Simulation summary

Q: What does r2SCAN give for Cl substituting for O (next to 1 Ge and 2 Sn) in SnGeO4 (space group P2/c) (1 in 16)?
A: The substitution energy is 5.04 eV.